[r2SCAN] Cu interstitial in amorphous SiOCN with an H content of 11%, in charge state 0, mean value across supercells (remark: the glass is a bond-switching model): Bader charge of Cu at the migration saddle point = 0.23 e, M_tot at the migration TS = 1 μ_B, nearest-neighbor distance of Cu at the transition state of migration = 1.99 Å, saddle-point strain energy of the amorphous network during migration = 0.79 eV
[r2SCAN] Cu_i in amorphous HfSiO4, in charge state +1, mean value across supercells (remark: a learned potential made the glass): Bader charge of Cu at the migration saddle point = 0.74 e, M_tot at the migration TS = 0 μ_B, nearest-neighbor distance of Cu at the transition state of migration = 1.98 Å, saddle-point strain energy of the amorphous network during migration = 0.67 eV
[r2SCAN] TiN (titanium(III) nitride) (space group Fm-3m), Cu substituting for Ti at the unstable stacking fault for 1/2[1-10] slip on (110): Bader charge of Cu at the site nearest the fault plane = 0.71 e, nearest-neighbour distance of Cu at the site closest to the fault plane = 1.952 Å, copper Bader net charge away from the fault (bulk-like site) = 0.78 e, shortest bond length of Cu in the bulk-like region away from the fault = 2.162 Å, relaxation volume far from the fault = 0.4 Å3
[r2SCAN] MoN (molybdenum mononitride) (space group Pnma), vacancy-mediated Cu diffusion, Mo-site substitution plus Mo vacancy, b < c < a cell convention (remark: a structure wasn't relaxed in its final electronic state): Bader charge on Cu at the saddle point = 0.68 e, magnetic moment of Cu at the transition state = 0.02 μ_B, saddle-point relaxation volume = -2.9 Å3, shortest Cu-N interatomic distance at the saddle point = 2.01 Å, shortest Cu-Mo interatomic distance at the saddle point = 2.55 Å